Formula  Symmetry  System  Theory  Distance from the Y atom to its nearest neighbour, S (charge +1) [Å]  Displacement of the Y atom from the lattice site (charge +1) [Å]
triclinic ordered GeSe0.75S0.25  P-1  Y_Ge, an ordered alloy, on the 2i site with 1 S + 2 Se neighbours at a mean 2.53 Å  r2SCAN+rVV10  2.77  0.50